Q: What does GGA-PBEsol give for the (10-10) surface plane of hexagonal Ca2Pd6Sb3 (P-62m) (film 6.6 angstroms in thickness)?
A: The mean density of states in a window of roughly ±0.2 eV centred on EF is 0.678 states/eV per atom.

Task: estimate the DFT-LDA result for the (001) surface plane of orthorhombic Ta2WMn (Pmma) (film 8.8 angstroms in thickness).
Answer: mean density of states in a window of roughly ±0.2 eV centred on EF 0.875 states/eV per atom

Task: estimate the GGA-PBEsol result for the (100) surface plane of orthorhombic YAsO (Imm2) (film 9.8 angstroms in thickness) (remark: doubtful: the cell's symmetry or starting geometry may have kept it from a lower structure).
Answer: mean density of states in a window of roughly ±0.2 eV centred on EF 0.390 states/eV per atom

Q: What does r2SCAN meta-GGA give for the (101) surface plane of tetragonal Au2Zn2In (I4/mmm) (film 10.7 angstroms in thickness)?
A: The mean density of states in a window of roughly ±0.2 eV centred on EF is 0.279 states/eV per atom.

Task: estimate the r2SCAN+rVV10 result for the (110) surface plane of cubic ScNiSn (F-43m) (film 10.8 angstroms in thickness).
Answer: mean density of states in a window of roughly ±0.2 eV centred on EF 0.642 states/eV per atom

Q: What does GGA-PBEsol give for trigonal Ga3AlP2Sb2 (P3m1)?
A: The mean density of states in a window of roughly ±0.2 eV centred on EF is 0.050 states/eV per atom, the VRH shear modulus G is 35.01 GPa, the polycrystalline Young's modulus (Hill) is 88.58 GPa, the elastic constant C11 is 110.2 GPa, the elastic constant C12 is 41.65 GPa and the elastic constant C13 is 29.80 GPa.

Task: estimate the MS-PBEl result for the (100) surface plane of tetragonal Y2Au2Bi (P4/mbm) (film 7.9 angstroms in thickness).
Answer: mean density of states in a window of roughly ±0.2 eV centred on EF 0.733 states/eV per atom

Task: estimate the GGA-PBEsol result for a (110) surface slab of Ti4MnIr (thickness of about 8 Å, with substitution of the outermost Ir by Pt).
Answer: mean density of states in a window of roughly ±0.2 eV centred on EF 1.022 states/eV per atom

Q: What does GGA-PBEsol give for a (001) surface slab of YRuSn2 (ca. 11 Å thick, in the ordered crystal's own setting)?
A: The mean density of states in a window of roughly ±0.2 eV centred on EF is 0.582 states/eV per atom.

Q: What does r2SCAN meta-GGA give for the (001) surface plane of triclinic MnIr2Ni6 (P-1) (film 10.8 angstroms in thickness) (remark: not the ground state)?
A: The mean density of states in a window of roughly ±0.2 eV centred on EF is 0.869 states/eV per atom, the spin polarization near the Fermi level is -38.30 % and the maximum site-projected spin moment is 3.503 μB.

Q: What does HSE06 hybrid DFT give for the (110) surface plane of tetragonal YScAuAg (P4mm) (film 7.3 angstroms in thickness)?
A: The mean density of states in a window of roughly ±0.2 eV centred on EF is 0.715 states/eV per atom.

Q: What does DFT-LDA give for a sheet of VSe5 (Cmcm) (1 layer) (remark: doubtful: the k-mesh, or the interpolation on it, may be too coarse)?
A: The mean density of states in a window of roughly ±0.2 eV centred on EF is 0.318 states/eV per atom.

Task: estimate the r2SCAN+SOC result for TiTaWAl (F-43m) (remark: doubtful).
Answer: mean density of states in a window of roughly ±0.2 eV centred on EF 0.359 states/eV per atom

Q: What does GGA-PBEsol give for hexagonal Y2PdAs2 (P6_3mc)?
A: The mean density of states in a window of roughly ±0.2 eV centred on EF is 0.208 states/eV per atom.

Task: estimate the HISS result for a (110) surface slab of Ta2WCu (~9 Å thick).
Answer: mean density of states in a window of roughly ±0.2 eV centred on EF 0.567 states/eV per atom

Task: estimate the optB88-vdW result for the (110) surface of Y3Zn2Si4 (C2/m) (11.3 Å film).
Answer: mean density of states in a window of roughly ±0.2 eV centred on EF 0.445 states/eV per atom